[DFT (r2SCAN)] B-niobium(V) oxide in C2/c, Ir on the Nb site: Bader charge of the Ir atom in charge state +4 = 2.69 e, Bader charge of the Ir atom in charge state +3 = 2.58 e, Bader charge of the Ir atom in charge state +2 = 2.47 e, Bader charge of the Ir atom in charge state +1 = 2.33 e, Bader charge of the Ir atom in charge state 0 = 2.15 e, Bader charge of the Ir atom in charge state -1 = 1.96 e
[LAK on r2SCAN geometries] non-crystalline In-Zn oxide of metal composition In:Zn = 1:2, Zn atom (neighbours O at 1.96, 2.02, 2.02 and 2.07 Å; nearest metal Zn at 3.17 Å; 2.24 Å from the defect) at interstitial H (charge +1; as a hydroxyl; nearest metals Zn at 2.2 Å, Zn at 2.5 Å, In at 2.6 Å, In at 2.6 Å and In at 2.8 Å) (remark: such values missed their lab check; a learned potential made the glass): ⁶⁷Zn quadrupolar coupling constant C_Q = -14.1 MHz, electric-field-gradient (EFG) asymmetry η = 0.88
[LC-ωPBE-D3(BJ)/SMD//B3LYP-D4] the aqueous cleavage of the Ga-As bond of Ga(OH)2(H2O)-AsH2 (a cluster model of GaAs) by acetic acid, 3 further explicit waters, etchant at 1 mol/L, a path on which the metal first binds the new group (remark: this method missed its lab check; the change with temperature is unreliable; the metal has fewer neighbors than in many solids, so may react far more easily than its film; the metal may hold too few waters; ωB97M-V's barriers on metals are below measured ones): log10 of the Eyring rate constant per bond (s⁻¹) at 80 °C and 1 M etchant = 3.8
[DD-PBE0 on HSE06 geometries] cubic gallium arsenide, H-S pair (Hᵢ–S_As), charge +1, spin 1/2, about C3v symmetry, nucleus: As with 4 Ga at 2.42 to 2.45 Å, 4.57 Å from the atom with the most spin, mean of 3 alike (remark: this charge is never the stable one): eQV_zz/h at the ⁷⁵As nucleus = 6.83 MHz, Voronoi atomic spin population ρ = 0.041 electrons
[rev-vdW-DF2] pristine Mo(110), band of the C-O stretch of CO bonded to W (2 modes per cell) at the reacting site after the step W(CO)6 → W(CO)5* + CO*, 1.1 nm² supercell (remark: such values missed their lab check in r2SCAN+rVV10; the product may have lower forms): intensity-weighted mean harmonic frequency = 2031 cm^-1
[r2SCAN on HSE06 geometries] alpha-gallium nitride, Mn-Al pair (Mn_Ga–Al_Ga), charge +1, spin 3/2, about C1 symmetry, nucleus: Ga with 4 N at 1.93 to 1.95 Å, 3.24 Å from the atom with the most spin (remark: the isotropic part lacks core polarization; in a test radical the isotropic part was over 25% off the all-electron value): gallium-69 contact hyperfine constant = 26.1 MHz, Ga-69 dipolar hyperfine constant A_dip (A∥ = A_iso + 2A_dip) = 2.01 MHz
[r2SCAN ΔSCF on r2SCAN+rVV10 geometries] surface-hydroxylated m-ZrO₂(1̄11) (4.5 OH_br/nm²), Ta atom (bonded to 5 N, and to O of the surface) of intact adsorbed Ta(NMe2)5, adsorbed at an areal density of 0.75/nm² (remark: its lab check passed, but had no case like this; its calibration, in a metal, may not carry over; at best metastable, as a reacted form is lower; a bond of the surface opens; less sure for a transition metal in a compound): binding energy E_b of the tantalum 4f7/2 level with respect to the vacuum level of the surface without adsorbates (calibrated to one measured line) = 28.57 eV
[r2SCAN+rVV10] beta-Si₃N₄ (0001) surface, 6.0 NH₂/nm² + 6.0 NH/nm², reaction N-H* + HfCl4 → N-HfCl3* + HCl (first ligand exchange), surface cell area 1.50 nm²: Hf–N distance for the bond formed in the reaction, in the product = 2.12 Å
[r2SCAN+rVV10] bare, unpassivated (110) InAs, surface As atom (bonded to 3 In, and to W of the adsorbate; 0.4 Å below the adsorbate-free surface's top heavy atom) beside the adsorbed product of the step WF6 → WF5* + F*, adsorbed at an areal density of 0.64/nm² (remark: the product may have lower forms): min. As-In bond distance = 2.69 Å, largest bonded As–In distance = 2.82 Å, d(As–W_ads) = 2.49 Å
[rev-vdW-DF2//r2SCAN+rVV10] OH-terminated α-cristobalite SiO₂(101) with 4.9 OH nm⁻² as single silanols, reaction O-ZrI3* + H2O → O-ZrI2(OH)* + HI (co-reactant's ligand exchange; following O-H* + ZrI4 → O-ZrI3* + HI; the grafted Zr is bonded to one O and one OH of the surface), 1.63 nm² surface cell (remark: r2SCAN+rVV10 missed its lab check on barriers): energy barrier relative to the adsorbed reactants = 1.04 eV, E_TS relative to the separated reactants = 0.06 eV, reverse barrier from the adsorbed products = 0.43 eV, largest energy rise from any state to any later state along the reaction coordinate, including product desorption = 1.10 eV
[r2SCAN with semicore states] amorphous In-Ga-Zn oxide (In:Ga:Zn = 4:1:1), O atom (bonded to 3 In at 2.03 to 2.13 Å) (the lower in coupling of 2 such), defect-free, quenched sample 7 (remark: such values missed their lab check; a learned potential made the glass): ¹⁷O quadrupolar coupling constant C_Q = 5.29 MHz
[DFT (LDA)] Ba-site-substituted BaTiO₃ in the perovskite structure (6 Pb per 8 f.u.), single quasirandom supercell, fully relaxed at zero pressure, P4mm phase, pseudocubic lattice parameters a ≤ b ≤ c (remark: not checked against measurements): lattice constant a = 3.881 Å, lattice parameter b = 3.881 Å, cell length c = 4.018 Å, formula-unit volume = 60.51 Å³, mean angle subtended at a shared anion by adjacent octahedral cations = 170.7 degrees